Crystal	Case	Method	Remark	Result
H-terminated Ge(111) with one H per top-layer Ge atom	etch step (*Ge)GeH2Cl + H(g) → *Ge• + GeH3Cl(g) (H• breaking the last Ge-Ge back bond), periodic surface cell, 1.25 nm² in area	HSE06-D3(BJ)//r2SCAN+rVV10 with a ωB97M-V cluster correction	not checked against measurements	pre-reaction adsorption energy, negative for a bound state 0.04 eV; ΔE_r from isolated reactants to desorbed products -0.86 eV; reaction energy before product desorption, relative to the separated reactants -1.22 eV; E_des of the gaseous product 0.36 eV
α-cristobalite SiO2(101) with 4.9 single silanols per nm²	etch step (*NH)SiF2(CH3) + HCl(g) → *NH2 + SiClF2(CH3)(g) (HCl breaking the last Si-N back bond), 1.63 nm² cell	HSE06-D3(BJ)//r2SCAN+rVV10	not checked against measurements	pre-reaction adsorption energy (negative = favorable) -0.36 eV; relative energy of the separated products (separated reactants = 0) 0.06 eV; rxn energy (sep. reactants → sep. products, best site found) -0.05 eV; energy of the adsorbed products relative to the separated reactants -0.46 eV; desorption energy of the gas-phase product 0.52 eV
Si(111) surface with each topmost Si atom bonded to one Br atom	etch step (*Si)3SiBr + HCl(g) → (*Si)2SiBrCl + *SiH (HCl breaking the Si-Si back bond), simulation box with 1.15 nm² in-plane area	RPBE//r2SCAN+rVV10	not checked against measurements	pre-reaction adsorption energy (negative = favorable) 0.04 eV; E_rxn (product minus isolated reactants) 2.82 eV